Q: What does r²SCAN+rVV10 give for perovskite-phase SrTiO3 with Ca occupying 4 of the Sr sites in 8 formula units (one quasi-random cell, (001) film at -2% biaxial strain, space group P42mc) (remark: not checked against measurements; for one orientation of the dopants)?
A: The average biaxial stress (+ tensile, − compressive) is -3.8 GPa.